CuCrSe<sub>2</sub>(10-14) surface (R3m), terminated by a half layer of Cu, with Se beneath, from the bulk band edges
functional: r2SCAN meta-GGA
electron affinity (EA): 4.82 eV

SbO2F (Cc), Cl on O's site, site 4a at 0.07 0.08 0.75, in equilibrium with the phases into which the crystal would decompose
functional: r²SCAN with HSE06 band edges
remark: further charges may be stable
formation energy with the Fermi level at midgap: 1.94 eV

ZrTi<sub>2</sub>N<sub>4</sub>(100) surface (Cmcm), ZrTi<sub>2</sub>N<sub>4</sub>-terminated, with ZrTi<sub>2</sub>N<sub>4</sub> beneath
functional: r2SCAN meta-GGA
γ<sub>surf</sub>: 2.52 J/m^2

La<sub>3</sub>ONSe<sub>2</sub>(001) surface (C2/m), Se-terminated, with La beneath
functional: r2SCAN meta-GGA
shift of the outer Se atoms toward the vacuum, relative to the slab midplane: -0.70 Å

SiSe<sub>2</sub> (P2<sub>1</sub>/c), Si<sub>Se</sub> defect, Wyckoff 4e, x = 0.16, y = 0.03, z = 0.2
functional: DD-RSH-CAM
charge-state transition level (-/2-) referenced to the VBM: 3.11 eV
charge-state transition level (-/2-) under the CBM: 0.65 eV

MgCd3O4 (P-43m), O vacancy
functional: r²SCAN with HSE06 band edges
remark: further charges may be stable
PL FWHM (300 K, hole capture, initial charge 0): 0.36 eV

TcSbO<sub>2</sub>F<sub>8</sub>(010) surface (P2<sub>1</sub>/c), terminated by a half layer of O<sub>2</sub>F<sub>2</sub>, with Tc, 2 F, F, 2 F, SbOF<sub>2</sub>, SbOF<sub>2</sub>, 2 F, F, 2 F, Tc, O<sub>2</sub>F<sub>2</sub> and Tc beneath, from the bulk band edges
functional: r²SCAN+rVV10
electron affinity (EA): 5.86 eV

Sc<sub>2</sub>Se<sub>3</sub> (Fddd), Co<sub>Sc</sub> defect, 16g site at (0.12, 0.12, 0.04)
functional: r²SCAN with HSE06 band edges
acceptor ionization energy (0/-): 0.61 eV
charge-state transition level (0/-) under the CBM: 0.85 eV
charge-state transition level (-/2-) referenced to the VBM: 1.16 eV
charge-state transition level (-/2-) under the CBM: 0.30 eV